Simulation summary

According to WC, Li2AgF3 in P63/mcm, #193 has a cell volume per atom of 10.7 Å³ per atom. According to SCAN, ScLuY2O6 in I-42m, #121 (remark: doubtful: it includes the strain energy of another functional's geometry) has a ΔH_f of -3.23 eV per atom. At the DFT (PBE) level, TaMoCo6 in P4/mmm, #123 ((001) biaxial strain, ε = +3%) (remark: doubtful) shows a net magnetic moment μ of 0.29 Bohr magnetons per atom. At the DFT (PBEsol) level, Ga4AlAs5 in I-4, #82 shows a theoretical density of 4.964 g cm⁻³, an average nearest-neighbor distance ⟨d_NN⟩ of 2.454 Å, a cell length a of 8.962 Å, a lattice constant c of 5.668 Å and an average distance from the As site to its 4 nearest neighbors of 2.454 Å. At the DFT (r2SCAN) level, Ca2AsVO6 in Cmc21, #36 shows a net magnetic moment μ of 0.00 Bohr magnetons per atom. At the DFT (PBEsol) level, HfTiSi2 in P21/m shows a cell volume per atom of 15.7 Å³ per atom. According to DFT-LDA, FeNi in Pm-3m (remark: doubtful: it includes the strain energy of another functional's geometry) has a ΔE relative to the CuPt-type structure of 127.8 meV/atom. According to DFT (PBE), GaAlS3 in Cc, #9 ((001) plane strained biaxially by +1.5%, remaining dimensions unchanged) has a m_h* (harmonic average over directions) of 1.518 m₀. According to DFT (r2SCAN), ZnTe in P6422 (+2.25% biaxial strain in the (0001) plane) has a lowest zone-center optical phonon frequency (negative if imaginary) of 51.65 1/cm. According to DFT (PBEsol), BaPI in Cc (+2.4% biaxial strain in the (100) plane) has a cell volume per atom of 35.5 Å³ per atom. At the DFT (PBE) level, AsTaO4 in Cmmm, #65 shows a ΔH_f of -1.96 eV per atom. According to DFT (PBEsol), AlInGa2P3As in Imm2 has a ΔH_f of -0.35 eV per atom. At the PBE0@PBE level, CdZn3Te4 in P3m1, #156 ((0001) plane strained biaxially by +2.4%, remaining dimensions unchanged) shows a theoretical E_g^dir of 2.373 eV. At the DFT (r2SCAN) level, MoReTe4 in P-6m2, #187 shows an electronic density of states near the Fermi level (within about 0.2 eV) of 0.572 states/eV per atom. At the GFN1-xTB (tight binding) level, InAl4P5 in R3m (-3% uniaxial strain along [0001], other dimensions held) shows an energy relative to the unstrained structure of 8.660 meV/atom and a uniaxial stress (tension positive) of -4.200 GPa. According to DFT (PBEsol), Ba2TaRuO6 in P4/mmm, #123 has a cell volume per atom of 13.1 Å³ per atom.